Crystal	Case	Functional	Remark	Core-electron binding energy shift ΔCEBE of Zn 2p from the Zn mean in the defect-free film [eV]
amorphous InGaZnO$_4$	Zn atom (neighbours O at 1.90, 1.97 and 2.03 Å; H at 1.65 Å; nearest metal Ga at 2.97 Å; 1.65 Å from the defect) at an O vacancy holding two H (charge +2; as one H on metal and a hydroxyl; the missing O was bonded to 3 In and 1 Zn; nearest metals Zn at 1.7 Å, In at 2.2 Å, In at 2.3 Å, In at 2.5 Å and Zn at 3.0 Å)	LAK ΔSCF on r2SCAN geometries	not checked against measurements; a learned potential made the glass; without the cell's charged background, about 0.2 eV higher per unit of positive charge	0.53